First-principles data

When the Si-C bond of SiF3-CH2Cl cleaved by water in aqueous solution (a cluster model of an as-made or plasma-treated low-k film) (3 further explicit waters, in pure water, associative path) is calculated with ωB97M-V/SMD//B3LYP-D4 (remark: this method missed its lab check), the relative Gibbs energy of intermediate 1 (adduct, 25 °C, separated reactants = 0) is 13.6 kJ mol⁻¹, the second-intermediate free energy referenced to the free reactants (adduct, 25 °C) is 16.6 kJ mol⁻¹, the relative Gibbs free energy G_rel of TS3 versus separated reactants, Si-C bond breaking and H transfer, 25 °C is 134.8 kJ mol⁻¹ and the ΔG of the product complex vs. separated reactants (25 °C) is -87.9 kJ mol⁻¹.

We ran DLPNO-CCSD(T)/CBS//B3LYP-D4 plus ωB97M-V/SMD solvation on Si–C bond breaking by HF2⁻ ions in aqueous solution for SiF3–CH2NH2, a cluster model of an unexposed or plasma-treated low-k dielectric film (3 further explicit waters, etchant at 1 mol/L, associative path) (remark: this method missed its lab check) and found that its relative Gibbs energy of intermediate 1 (adduct, 25 °C, separated reactants = 0) is -67.6 kJ mol⁻¹, its G(TS2) − ΣG(isolated reactants) for the Si–F bond-forming step at 25 °C is -37.8 kJ mol⁻¹, its second-intermediate free energy referenced to the free reactants (adduct, 25 °C) is -77.7 kJ mol⁻¹, its Gibbs energy of the third transition state relative to the separated reactants (Si-C breaks and 3 H transfers, 25 °C) is 45.2 kJ/mol and its ΔG of the product complex vs. separated reactants (25 °C) is -177.0 kJ mol⁻¹.

We ran r²SCAN-D4/SMD//B3LYP-D4 on the aqueous cleavage of the Si-C bond of SiF3-CH2F (a cluster model of a low-k film, as made or after a plasma) by HF2⁻ (3 further explicit waters, etchant at 1 mol/L, associative path) (remark: this method missed its lab check) and found that its relative Gibbs energy of intermediate 1 (adduct, 25 °C, separated reactants = 0) is -33.2 kJ mol⁻¹, its Gibbs free energy of TS2 (Si–F bond formation with H transfer) relative to the separated reactants at 25 °C is -7.6 kJ mol⁻¹, its second-intermediate free energy referenced to the free reactants (adduct, 25 °C) is -22.0 kJ mol⁻¹, its Gibbs energy of the third transition state relative to the separated reactants (Si-C breaks and 2 H transfers, 25 °C) is 51.7 kJ/mol and its ΔG of the product complex vs. separated reactants (25 °C) is -160.9 kJ mol⁻¹.

We ran r²SCAN-D4/SMD//B3LYP-D4 on the aqueous cleavage of the Si-O bond of Si(OSiH3)(OH)F-OSiH3 (a cluster model of SiO2) by H3PO4 (3 further explicit waters, etchant at 1 mol/L, associative path) (remark: this method missed its lab check; a structure keeps a stray imaginary mode) and found that its relative Gibbs energy of intermediate 1 (adduct, 25 °C, separated reactants = 0) is 27.8 kJ mol⁻¹.